Calculated properties

Formula, Space group, Case, Theory, Shear elastic modulus [GPa], Young's modulus [GPa]
Sc₂HfSe₆, P3̄1m, -, r²SCAN+rVV10, 12, 31
CsTlBr₃, Fm3̄m, -, r²SCAN+rVV10, 7, 19
NaBa₂CaHf₃TaO₁₂, P1, -, r2SCAN, 92, 227
K₂PtTe, P6₃/mmc, -, r²SCAN+rVV10, 16, 42
GaSiCN, P3m1, -, r2SCAN, 154, 372
Be₂Ge₅N₈, Pnma, -, r2SCAN, 117, 285
LaBe₂B₃O₈, P1, -, r²SCAN+rVV10, 116, 286
ScZrPd6, Fm-3m, -, r2SCAN, 83, 214
GaAl₂C, R3̄m, -, r2SCAN, 59, 151
Mg₇Si₈O₂₂(O₂), C2/m, -, r2SCAN, 49, 125
Er₂GaSi, Pmc2₁, -, r²SCAN+rVV10, 66, 159
Mn₈FeGe₇N₁₆, P2, -, r2SCAN, 69, 181
InSi₂P, Pmm2, -, r²SCAN+rVV10, 48, 119
CuPdSe₂Cl, Pnma, -, r²SCAN+rVV10, 29, 78
La₂AcTa₃O₁₂, Cmc2₁, -, r2SCAN, 71, 182
Y₃InAs₄, Pm3̄m, -, r2SCAN, 45, 113
AgBi₃, R3̄m, -, r²SCAN+rVV10, 18, 49
ZnCoS₂, I4̄2d, -, r²SCAN+rVV10, 35, 91
Ti₂V₂W₃Zn, P4mm, -, r2SCAN, 57, 156
ZrNb₂Te₆, P3̄1m, -, r²SCAN+D4, 21, 49
Ag2CuO4, P21/c, -, r²SCAN+U, 38, 101
Mg₃InB₄, P6̄m2, -, r2SCAN, 64, 159
Bi4Te, P-3m1, -, PBEsol, 26, 67
TiSiO₄, I4₁/amd, treated as non-magnetic, r2SCAN, 109, 284